Within DFT-r2SCAN, VZr2HfN4 [C2/m] is found to have a formation energy of -1.82 eV per atom. Within PBE+D3(BJ), alpha-quartz SiO2 [P3121] (-2% biaxial strain in the (0001) plane) is found to have a theoretical bandgap energy of 5.97 eV. When unstrained SiO2 (quartz, P3121) is measured, the band gap is 9.0 eV (approximate). NiPtMnFe [Pmmm] was studied in DFT-PBEsol (remark: not the ground state), where its magnetic moment equals 1.38 μ_B/atom. Sn3Si4C5Ge2 [Cm] was studied in DFT-PBE, where its formation energy equals 0.40 eV per atom. zinc-blende InP [F-43m] (+1% biaxial strain in the (001) plane) was studied in DFT (LDA), where its E(ε) − E(0) equals 1.429 meV/atom and its average in-plane normal stress (+ tensile, − compressive) equals 0.896 GPa. Ti2CaBaO6 [P4mm] was studied in DFT-PBE, where its volume equals 13.0 Å³ per atom. B2PSb [R3m] (at 8 GPa) was studied in PET-MAD-S 1.6 (machine-learned potential) (remark: without LO-TO splitting), where its ω_max(Γ) equals 834 cm-1. Within DFT-PBE, MgBaSTe [R3m] is found to have a theoretical lowest direct bandgap of 1.793 eV. Al2GaSbAs2 [P3m1] was studied in PET-OMAD-S (machine-learned potential), where its elastic stiffness c44 equals 29.31 GPa. Within PBEsol+D3, CuLu3S3Te2 [P-62m] (+1.5% biaxial strain in the (10-10) plane) is found to have an effective mass of electrons of 0.59 m₀. Within PET-OMat-S (machine-learned potential), aluminum tantalate [I4_1md] (+1.5% biaxial strain in the (001) plane) is found to have an E(ε) − E(0) of 5.229 meV/atom and an average in-plane normal stress (+ tensile, − compressive) of 5.174 GPa. Within DFT-PBEsol, CoTiF6 [Fm-3m] (on the lattice of CoZrF6) is found to have a near-E_F spin polarization of -100 % and a maximum spin magnetic moment on a single atom of 2.624 μ_B. Within HSE06@PBE, Ba2SrPbHf4O12 [I4/mmm] (-2.4% uniaxial strain along [100], other dimensions held) is found to have a theoretical lowest direct bandgap of 5.500 eV. Within GW (G0W0@PBEsol), Al4P2AsSb [P-42m] is found to have a theoretical lowest direct bandgap of 1.191 eV. Within DFT-PBEsol, VBGe2 [R3m] is found to have a volume of 13.7 Å³ per atom. Ta2LiCsO6 [Fm-3m] was studied in MACE-MPA-0+D3(BJ) (machine-learned potential), where its volume equals 13.2 Å³ per atom. boron phosphide [Fm-3m] was studied in DFT-PBEsol, where its DOS near E_F (about ±0.2 eV) equals 0.374 states/eV per atom, its average electron speed at the Fermi level equals 11.01 10⁵ m/s and its energy difference ΔE with respect to the zincblende phase equals 986.6 meV/atom. Within DFT-PBEsol, ordered W0.5Mo0.5 [Cmmm] (-1% biaxial strain in the (100) plane) is found to have an a-axis lattice constant of 3.165 Å, a length of lattice vector b of 4.398 Å, a lattice parameter c of 4.409 Å, a mass per unit volume of 15.14 g/cm^3, a nearest-neighbor distance averaged over all atoms of 2.709 Å and a shortest W–X distance (X in the first shell) of 2.709 Å. Within DFT-PBE, Cu2NF [P-4m2] (+1.2% uniaxial strain along [110]) is found to have a volume of 12.1 Å³ per atom. Within DFT (LDA), InBSb2 [R3m] is found to have a volume of 24.6 Å³ per atom. PbSrGeO4 [P2_12_12_1] (+2.25% biaxial strain in the (010) plane) was studied in PET-MAD-S 1.6 (machine-learned potential), where its volume equals 16.2 Å³ per atom. Within DFT-PBE, dinickel silicide [I4/mmm] (on the lattice of Pt2Si) (remark: without LO-TO splitting) is found to have an ω_max(Γ) of 240 cm-1. Within DFT-r2SCAN, a 2D sheet of titanium disulfide is found to have a CBM depth below vacuum of 5.77 eV. BiCoZr [F-43m] was studied in DFT-r2SCAN, where its volume equals 19.7 Å³ per atom. VNbO4 [Cmmm] (+1.5% uniaxial strain along [001]) was studied in DFT-PBEsol, where its volume equals 10.8 Å³ per atom. Within MACE-MPA-0 (machine-learned potential), AlInSc2N4 [Cmmm] (-1% uniaxial strain along [100]) is found to have an E(ε) − E(0) of 1.272 meV/atom and a σ (uniaxial, tension positive) of -3.678 GPa. Within vdW-DF-C09, Ta3VO10 [Pm] (remark: doubtful) is found to have an effective mass of electrons of 2.83 m₀. Within DFT-PBEsol, Sc2GaB3Sb6 [P3m1] is found to have a formation energy of 0.21 eV per atom. HfPtS4 [P2/m] (+1.5% biaxial strain in the (100) plane, other dimensions held) was studied in PBE+D3(BJ), where its effective mass of electrons equals 0.44 m₀. ZrHfSi2O8 [I-4m2] (-4.5% biaxial strain in the (110) plane) was studied in DFT-PBEsol, where its (110) out-of-plane strain equals 5.471 %. Within rev-vdW-DF2, Pt5S7Se3 [P3m1] (+1.6% uniaxial strain along [1-100]) is found to have an avg. transverse strain ε_T of -0.772 %. Within LAK, AuPd [R-3m] (remark: doubtful) is found to have a DOS near E_F (about ±0.4 eV) of 0.556 states/eV per atom.